## RbNaSe (P4/nmm)
PET-OMAD-S (machine-learned potential) results
average volume per atom: 30.4 Å³/atom

## AlBiO3 (C2/m, monoclinic)
SevenNet-0 (machine-learned potential) results
average volume per atom: 12.5 Å³/atom

## RbKNaLiTe2 (Pmm2)
HSE06 results
average volume per atom: 34.1 Å³/atom

## RuGa2 (Fddd, orthorhombic)
PBEsol results
average volume per atom: 13.9 Å³/atom

## In3GaSe3S (Pm)
r2SCAN+D3(BJ) results
average volume per atom: 27.5 Å³/atom

## Sr2AuO2Cl (R-3m, rhombohedral)
PBEsol results
average volume per atom: 21.6 Å³/atom

## TaTi3Mo2Pt2 (I4mm)
HSEsol results
average volume per atom: 15.4 Å³/atom

## VMo (Pm-3m, cubic)
PET-MAD-S 1.6 (machine-learned potential) results
average volume per atom: 14.5 Å³/atom

## HfAu5 (C2/m)
PBEsol results
average volume per atom: 17.5 Å³/atom

## ScIrAl2 (Cmcm, orthorhombic)
PBEsol results
average volume per atom: 17.0 Å³/atom

## Rh2As2TeSe (P2_1, monoclinic)
HSE06 results
average volume per atom: 18.5 Å³/atom

## SrLiCuO2 (P-4m2)
PBEsol results
average volume per atom: 13.8 Å³/atom

## Au8Ag2InSn (C2/m, monoclinic)
PET-MAD-S 1.6 (machine-learned potential) results
average volume per atom: 18.5 Å³/atom

## InGaB2As3Sb (P1, triclinic)
PBEsol results
average volume per atom: 20.0 Å³/atom

## ZrAuIn (F-43m, cubic)
MACE-MPA-0 (machine-learned potential) results
average volume per atom: 23.2 Å³/atom

## Cu2ZnPbS4 (Pmn2_1, orthorhombic)
PET-OMAD-S (machine-learned potential) results
average volume per atom: 20.1 Å³/atom

## In3LaY2Ga3 (Amm2, orthorhombic)
BEEF-vdW results
average volume per atom: 24.6 Å³/atom

## LaRhSn2 (Cmcm)
SevenNet-l3i5 (machine-learned potential) results
average volume per atom: 25.3 Å³/atom

## PtPd4Cu4 (I4/mmm, tetragonal)
r2SCAN results
average volume per atom: 13.6 Å³/atom

## PbAl2ZrO6 (P-3m1)
r2SCAN results
average volume per atom: 12.2 Å³/atom

## CuInGaTe4 (P222, orthorhombic)
r2SCAN results
average volume per atom: 31.4 Å³/atom

## Pb4SnS3Se2 (Imm2, orthorhombic)
SevenNet-l3i5 (machine-learned potential) results
average volume per atom: 27.8 Å³/atom

## Ta4CoNi (Cmme, orthorhombic)
r2SCAN results
average volume per atom: 15.4 Å³/atom

## Mg5Se4Te (I-4m2, tetragonal)
PET-MAD-S 1.6 (machine-learned potential) results
average volume per atom: 27.7 Å³/atom